Calculated properties

## orthorhombic molybdenum rhenium sulfide MoReS4 (Pmmn), 2D form, thickness of 2 layers
PBE results
work function φ: 4.2 eV

## orthorhombic Ru-Fe compound RuFe2(100) surface (Fmmm), 7.2-Å-thick slab
PBE results
work function φ: 4.1 eV

## CoB (Pnma), (001) surface, 7.8 Å film
LDA results
work function φ: 5.4 eV

## Ag3Sb (Pmmn), (100) surface, 4.8 Å film
PBE+D3(BJ) results
work function φ: 4.3 eV

## PdSi, (100) film, about 11 Å thick, with Ge for the outermost Si
PBE results
work function φ: 4.7 eV

## RhAl3 (Pm-3m), (111) surface, 8.9 Å film
WC results
work function φ: 4.4 eV

## hexagonal Li-Cu-Sn compound LiCu2Sn(10-10) surface (P6_3/mmc), 3.6-Å-thick slab
PBE results
work function φ: 4.0 eV

## delta-WN (P-6m2), (11-20) surface, 7.1 Å film
PBEsol results
work function φ: 4.6 eV
lab value: WN (phase not stated): work function = 5 eV